Simulation summary

compound & space group & case & method & remark & result \\
\hline
pristine iridium (111) substrate & - & surface Ir atom (bonded to 9 Ir, and to In of the adsorbate; level with the adsorbate-free surface's top heavy atom) beside intact adsorbed InCl3, surface coverage 0.98 nm⁻² & r²SCAN on r²SCAN+rVV10 geometries & at best metastable, as a reacted form is lower & ground-state q_Bader(Ir) -0.28 e; atoms-in-molecules (AIM) charge on Ir with the core vacancy present and its charge counted -0.43 e \\
TiSi2 & Cmcm, No. 63 & vacancy-mediated migration of Ir, replacing silicon, paired with a silicon vacancy, with a < c < b & r2SCAN & - & QTAIM (Bader) net atomic charge of Ir at the saddle point -1.22 e; magnetic moment of Ir at the transition state 0 Bohr magnetons; V_rel (saddle point) -4.2 Å³; closest Ir-Si contact in the saddle-point configuration 2.56 Å; closest Ir-Ti contact in the saddle-point configuration 2.59 Å \\
Mo3Si & Pm-3n, No. 223 & Ir interstitial & r2SCAN & - & Ir Bader charge -2.21 e; Ir site moment, m(Ir) 0 Bohr magnetons; relaxation volume ΔV_rel 24.0 Å³; shortest Ir-Si interatomic distance 2.13 Å; shortest Ir-Mo interatomic distance 2.48 Å \\
interstitial Ir in amorphous BN with sp²-hybridized bonding & - & net charge 0, mean of the cells & r2SCAN & the glass is a bond-switching model; the guest binds to a flaw of the glass in some cells & Bader charge of Ir at the start of migration 0.04 e; total magnetisation at the starting point of the migration path 1 Bohr magnetons; nearest-neighbour distance of Ir in the initial state of migration 1.99 Å; strain energy of the glass in the initial state of migration 0.70 eV \\
extra Ir atom in densified amorphous SiO2 & - & net charge +3, mean of per-cell minimum-energy sites & r2SCAN & the glass is a bond-switching model & net Bader charge of Ir 1.49 e; total magnetisation 0.0 Bohr magnetons \\